Calculated properties

Task: estimate the hybrid DFT (HSE06) result for Nb2HfTi2C5 in R3m.
Answer: DOS within ~0.4 eV of EF 0.203 states/eV per atom

Q: What does DFT-PBEsol give for Ga_Zn in ZnCu2O4 in I41/amd (1/4 substitution) (remark: not the ground state; doubtful: the moment doesn't fit the electron count, so bands are partly filled on this k-mesh)?
A: The DOS within ~0.4 eV of EF is 0.494 states/eV per atom, the spin polarization ratio near the Fermi energy is 2.38 %, the total spin magnetic moment of the cell is 13.97 Bohr magnetons and the maximum local spin moment is 0.876 Bohr magnetons.

Task: estimate the DFT (r2SCAN) result for Au10MoRe in Imm2.
Answer: DOS within ~0.4 eV of EF 0.526 states/eV per atom, spin polarization ratio near the Fermi energy 21.05 %, maximum local spin moment 1.606 Bohr magnetons and mixing energy relative to MoAu5 and ReAu5 in the P-62m structure 3.138 meV per atom

Q: What does DFT-PBEsol give for Cu4Pt4Au in Imm2?
A: The DOS within ~0.4 eV of EF is 0.680 states/eV per atom and the mixing energy relative to Pt8Au and Cu8Au in the Immm structure is -90.67 meV per atom.

Q: What does DFT (LDA) give for Sn4Hf5 in P63/mcm?
A: The DOS within ~0.4 eV of EF is 0.545 states/eV per atom.

Q: What does DFT-PBEsol give for TiNbCo2Al10 in I4/mmm?
A: The DOS within ~0.4 eV of EF is 0.469 states/eV per atom and the mixing energy relative to NbCoAl5 and TiCoAl5 in the P4/mmm structure is -2.368 meV per atom.

Task: estimate the revTPSS result for v_Pt⁰ (site 3 of 4) in AgPt9Ta2 in P4/mmm (24-atom supercell).
Answer: DOS within ~0.4 eV of EF 0.453 states/eV per atom

Q: What does HSE12s give for Mo3K2As3 in P-6m2?
A: The DOS within ~0.4 eV of EF is 0.331 states/eV per atom.